Simulation summary

* triclinic ordered Ge3.5Si3.5C (P1, triclinic), B dopant on a C site (B_C) (next to 4 Si), substituted fraction x = 1/4: r2SCAN meta-GGA lattice constant a 3.709 Å, lattice constant b 6.518 Å, lattice constant c 12.43 Å, mean distance from the doped site to its 4 nearest neighbours 2.107 Å, change in volume per atom 0.635 %
* trigonal intermetallic Co2Pt3Ni (P-3, trigonal), neutral Co-on-Ni antisite defect (Co_Ni), 36-atom cell, μ_i = μ_i(pure element): DFT (PBEsol) defect formation energy -0.01 eV
* trigonal tantalum niobium vanadium carbide (TaNb3V2C3) (P3m1, trigonal): HISS density of states within about 0.4 eV of the Fermi level 0.291 states/eV per atom
* tetragonal intermetallic MoCo3Al2 (P4/mmm, tetragonal), In dopant on an Al site (In_Al), In doping level: 25%: HSE12s density of states within about 0.4 eV of the Fermi level 0.266 states/eV per atom
* tetragonal intermetallic CoPt2(001) surface (I4_1/amd, tetragonal), slab thickness = 5.7 Å: r2SCAN meta-GGA surface energy 2.34 J/m2
* monoclinic calcium aluminum oxide (CaAl2O4) (P2_1/m, monoclinic), Ti dopant on a Ca site (Ti_Ca), substituted fraction x = 1/4: r2SCAN meta-GGA net spin moment of the cell 2 μB, largest spin moment on one atom 1.528 μB
* CuAl2-type FeGe2(100) surface, slab thickness = 5.8 Å: HSE06 hybrid DFT net moment 0.82 μB/atom
* hexagonal rubidium vanadium bromide (RbVBr3) (P6_3/mmc, hexagonal), (10-10) surface plane, slab thickness = 19.0 Å: HSE06 hybrid DFT calculated band gap 3.27 eV
* orthorhombic zirconium tantalum nitride (ZrTaN3) (Pnma, orthorhombic), Ge dopant on a Ta site (Ge_Ta), substituted fraction x = 1/8: PET-OMat-S+D3(BJ) (machine-learned potential) substitution energy 5.15 eV
* trigonal ordered Ba0.5Sr0.5SO4 (P-3m1, trigonal), Cl dopant on an O site (Cl_O) (1-fold site), substituted fraction x = 1/24: HSE06 hybrid DFT calculated widest gap near the Fermi level 2.642 eV, calculated gap between filled and empty levels 2.407 eV, net spin moment of the cell 1 μB, largest spin moment on one atom 0.276 μB
* trigonal ordered TaW0.5Mo0.5N2 (P3m1, trigonal), P dopant on a N site (P_N) (next to 6 Ta), substituted fraction x = 1/16: r2SCAN meta-GGA substitution energy 3.17 eV
* tetragonal intermetallic Ti4VPd3(110) surface (P4/mmm, tetragonal), slab thickness = 4.1 Å: r2SCAN meta-GGA mean distance to the nearest neighbour 2.577 Å, distance between the film's outermost nuclei 2.237 Å, shortest distance between two atoms 2.462 Å